Simulation summary

| compound | symmetry | theory | net spin moment [μB/atom] |
|---|---|---|---|
| In3As5F12 | Cc | r²SCAN+rVV10 | 0.00 |